Calculated properties

formula & space group & theory & average volume per atom [Å^3/atom] \\
\hline
TaTiMo$_{10}$ & C2/m, no. 12 & r2SCAN+SOC & 16 \\